First-principles data

TiSn2Se6 (space group #12) was studied in r2SCAN+rVV10, where its DOS near EF (about ±0.2 eV) equals 0.115 states/eV per atom.
Within HISS, Hf3ZrC2S2 (space group P3m1) is found to have a DOS near EF (about ±0.2 eV) of 0.159 states/eV per atom.